Crystal, Symmetry, System, Theory, Remark, Electron band mass [m₀]
SnSiO4, "C222_1, orthorhombic", -, PBE, -, 0.58
Cs2YAgF6, "Fm-3m, cubic", +1.5% equibiaxial strain in (110), AM05, -, 0.57
MgCdW2O8, "P2, monoclinic", -, optB88-vdW, -, 2.31
HfGeO4 (hafnium germanate), "P4/nbm, tetragonal", -, LDA, doubtful, 0.54